Calculated properties

Q: What does LAK on r²SCAN geometries give for 4H-SiC (space group P6₃mc) in which Mn replaces 6.25% of the C atoms (3.0×10²¹ cm⁻³) (ordered neutral dopants, h site next to 4 Si, undoped-host r2SCAN lattice, site symmetry Cs, no SOC) (remark: not checked against measurements; another form is close in energy, and other methods may prefer it)?
A: The calculated average energy of the lowest minority-spin dopant band in the gap above the VB edge is 0.23 eV, the calculated bottom of the lowest minority-spin impurity band in the gap, above the valence band edge is -0.20 eV, the calculated lowest spin-minority gap impurity band, upper edge above the VBM is 0.50 eV, the lowest in-gap impurity-band occupancy (minority spin) is 100 %, the localization on Mn of the lowest minority-spin impurity band in the gap is 49 % and the weight of the lowest minority-spin in-gap impurity band on the atoms neighboring Mn is 22 %.

Task: estimate the LAK on r²SCAN geometries result for carbon-doped InAlP2 (P-4m2) containing 3.4×10²⁰ cm⁻³ of substitutional C_In (3.12% of that sublattice) (ordered alloy host, neutral periodic dopants, undoped r2SCAN lattice kept, Wyckoff site symmetry m, no SOC) (remark: not checked against measurements; another form is close in energy, and other methods may prefer it).
Answer: calculated average energy of the lowest minority-spin dopant band in the gap above the VB edge 1.61 eV, calculated bottom of the lowest minority-spin impurity band in the gap, above the valence band edge 1.52 eV, calculated lowest spin-minority gap impurity band, upper edge above the VBM 1.64 eV, lowest in-gap impurity-band occupancy (minority spin) 0.0 %, localization on C of the lowest minority-spin impurity band in the gap 37 % and weight of the lowest minority-spin in-gap impurity band on the atoms neighboring C 20 %